DFT results

Within r2SCAN-D4//ωB97X-D3(BJ), the dissociative attachment process e + YCl3(NH3) → Cl⁻ + YCl2(NH3) in the gas phase (remark: not checked against measurements) is found to have a reaction threshold energy from thermochemistry at 0 K of 2.07 eV.
the gas-phase dissociative ionization e⁻ + FeCpCl(CO) → FeCpCl⁺ + CO + 2 e⁻ was studied in PBE0-D3(BJ)//ωB97X-D3(BJ) (remark: not checked against measurements; a ground state's spin is unsure), where its reaction threshold energy from thermochemistry at 0 K equals 8.66 eV.
Within CCSD(T)//ωB97X-D3(BJ), the gas-phase dissociative ionization e⁻ + InMe(SiH3) → InMe⁺ + SiH3 + 2 e⁻ (remark: not checked against measurements) is found to have a reaction threshold energy from thermochemistry at 0 K of 8.44 eV.
the dissociative attachment process e + SnH(NH2)3 → H⁻ + Sn(NH2)3 in the gas phase was studied in r2SCAN-D4//ωB97X-D3(BJ) (remark: not checked against measurements), where its reaction threshold energy from thermochemistry at 0 K equals 2.06 eV.
the reaction Ca(OH)2(g) + e⁻ → Ca(OH)⁺(g) + OH⁻(g) + e⁻ was studied in r2SCAN-D4//ωB97X-D3(BJ) (remark: not checked against measurements), where its reaction threshold energy from thermochemistry at 0 K equals 8.29 eV.
Within PBE0-D3(BJ)//ωB97X-D3(BJ), the gas-phase reaction e + PbOCl → PbCl + O⁺ + 2e (remark: not checked against measurements) is found to have a reaction threshold energy from thermochemistry at 0 K of 16.47 eV.
Within ωB97M-V//ωB97X-D3(BJ), the gas-phase dissociative ionization e⁻ + Cu(acac)(NCMe) → Cu(acac)⁺ + MeCN + 2 e⁻ (NCMe: acetonitrile, acac: acetylacetonato) (remark: not checked against measurements; the double hybrid and the other functionals disagree) is found to have a reaction threshold energy from thermochemistry at 0 K of 8.83 eV.
the polar dissociation of an isolated NbCl5(AsH3) molecule to NbCl5⁻ and AsH3⁺ by electron impact was studied in r2SCAN-D4//ωB97X-D3(BJ) (remark: not checked against measurements), where its reaction threshold energy from thermochemistry at 0 K equals 7.12 eV.
the gas-phase dissociative electron attachment e⁻ + Ta(NtBu)Cl → TaCl⁻ + NtBu was studied in ωB97M-V//ωB97X-D3(BJ) (remark: not checked against measurements; includes a large, rough spin-orbit shift; spin-contaminated), where its reaction threshold energy from thermochemistry at 0 K equals 4.63 eV.
the gas-phase dissociative ionization e⁻ + AlMe2(NH2) → AlMe2⁺ + NH2 + 2 e⁻ was studied in CCSD(T)//ωB97X-D3(BJ) (remark: not checked against measurements), where its reaction threshold energy from thermochemistry at 0 K equals 10.88 eV.
the gas-phase dissociative ionization e⁻ + EtCpH → EtCp + H⁺ + 2 e⁻ (parent molecule: 1-ethylcyclopentadiene) was studied in CCSD(T)//ωB97X-D3(BJ), where its reaction threshold energy from thermochemistry at 0 K equals 17.06 eV.
the reaction RuO3F(g) + e⁻ → RuO3⁻(g) + F(g) was studied in r2SCAN-D4//ωB97X-D3(BJ) (remark: not checked against measurements), where its reaction threshold energy from thermochemistry at 0 K equals 0.52 eV.
Within CCSD(T)//ωB97X-D3(BJ), the polar dissociation of an isolated Co(SiH3)(CO)2 molecule to Co(SiH3)(CO)⁻ and CO⁺ by electron impact (remark: not checked against measurements; a ground state's spin is unsure) is found to have a reaction threshold energy from thermochemistry at 0 K of 13.21 eV.
e + NiOF → F + NiO+ + 2e (dissociative ionization, gas phase) was studied in CCSD(T)//ωB97X-D3(BJ) (remark: not checked against measurements; some of this molecule's thresholds have a large triples correction), where its reaction threshold energy from thermochemistry at 0 K equals 13.76 eV.
Within B2GP-PLYP-D3(BJ)//ωB97X-D3(BJ), the gas-phase reaction e + AlOCl2 → AlOCl + Cl⁺ + 2e (remark: not checked against measurements) is found to have a reaction threshold energy from thermochemistry at 0 K of 15.99 eV.
Within CCSD(T)//ωB97X-D3(BJ), the dissociative attachment process e + MoF2Cl3 → F⁻ + MoFCl3 in the gas phase (remark: not checked against measurements; some of this molecule's thresholds have a large triples correction) is found to have a reaction threshold energy from thermochemistry at 0 K of 0.18 eV.
the dissociative attachment process e + MnBr2 → Br⁻ + MnBr in the gas phase was studied in PBE0-D3(BJ)//ωB97X-D3(BJ) (remark: not checked against measurements), where its reaction threshold energy from thermochemistry at 0 K equals 0.64 eV.
the gas-phase dissociative ionization e⁻ + ZrH2Cl → ZrHCl⁺ + H + 2 e⁻ was studied in CCSD(T)//ωB97X-D3(BJ) (remark: not checked against measurements; a structure keeps a stray imaginary mode), where its reaction threshold energy from thermochemistry at 0 K equals 10.19 eV.
Within B2GP-PLYP-D3(BJ)//ωB97X-D3(BJ), the gas-phase dissociative electron attachment e⁻ + Si(SiH3)F2 → Si(SiH3)F + F⁻ (remark: not checked against measurements) is found to have a reaction threshold energy from thermochemistry at 0 K of 2.08 eV.
Within ωB97M-V//ωB97X-D3(BJ), the gas-phase dissociative ionization e⁻ + Mo(allyl)(CO) → Mo(allyl) + CO⁺ + 2 e⁻ (remark: not checked against measurements; a ground state's spin is unsure) is found to have a reaction threshold energy from thermochemistry at 0 K of 15.66 eV.
the gas-phase dissociative ionization e⁻ + RuEt → Ru + C2H5⁺ + 2 e⁻ was studied in B2GP-PLYP-D3(BJ)//ωB97X-D3(BJ) (remark: not checked against measurements; a species has a lower, rearranged form; an atom's spin-orbit lowering may be too small), where its reaction threshold energy from thermochemistry at 0 K equals 10.18 eV.
the gas-phase dissociative electron attachment e⁻ + GaH3(NH3) → GaH2(NH3) + H⁻ was studied in ωB97M-V//ωB97X-D3(BJ) (remark: not checked against measurements), where its reaction threshold energy from thermochemistry at 0 K equals 2.78 eV.
e + AsO2F → O + AsOF+ + 2e (dissociative ionization, gas phase) was studied in ωB97M-V//ωB97X-D3(BJ) (remark: not checked against measurements; unsure, as CCSD(T) disagrees), where its reaction threshold energy from thermochemistry at 0 K equals 13.72 eV.
Within CCSD(T)//ωB97X-D3(BJ), the gas-phase dissociative electron attachment e⁻ + IF4 → IF3⁻ + F (remark: not checked against measurements) is found to have a reaction threshold energy from thermochemistry at 0 K of -0.65 eV.